First-principles data

At the r²SCAN+rVV10 level, amorphous SiCN:H (16 at.% Si, 58 at.% C, 14 at.% N and 12 at.% H, mass density 2.920 g cm⁻³) (remark: a learned potential made the glass; the glass is under strong stress; the alloy has partly unmixed; this method failed its lab check; its conductivities tend to be low) shows a k_AF (T = 300 K) of 1.45 W m-1 K-1 and a thermal diffusivity α at 300 K of 0.686 mm²/s.
According to r²SCAN+rVV10, amorphous Al82Zr18 oxide (remark: a learned potential made the glass) has a minimum thermal conductivity κ_min at 300 K from the Cahill model of 1.4 W m-1 K-1, a Cahill minimum lattice thermal conductivity κ_min at high temperature of 1.8 W m-1 K-1, a v_L of 7.58 km s⁻¹ and a shear wave velocity of 4.15 km s⁻¹.